Computed values

When orthorhombic AlAs4Ga3 [Pmm2] (biaxially strained by -1% in the (100) plane) is calculated with MS2, the harmonic mean of the directional hole effective masses is 0.171 mₑ.
When Mg [Fm-3m] is calculated with PBE, the density of states within about 0.2 eV of the Fermi energy is 0.469 states/eV per atom, the average Fermi velocity is 11.45 10⁵ m/s, the isotropic shear modulus μ (Hill approximation) is 15.32 GPa, the aggregate Young's modulus Y (VRH) is 40.24 GPa, the elastic constant C11 is 46.19 GPa and the elastic constant C12 is 30.71 GPa. Experiment gives Mg (P63/mmc) a shear modulus of 17.2 GPa (293 K). Experiment gives Mg (hcp, P63/mmc) a Young's modulus of 45 GPa (298 K).